Simulation summary

According to r2SCAN with semicore states, an O atom (bonded to 1 In, 2 Ga and 1 Zn at 1.98 to 2.16 Å) in InGaZnO₄ quenched into the amorphous state at 270 K ps⁻¹ (undefected host, quenched structure no. 6) (remark: such values missed their lab check; a learned potential made the glass; the sign means little, as η is near 1) has a C_Q(¹⁷O) of 3.84 MHz.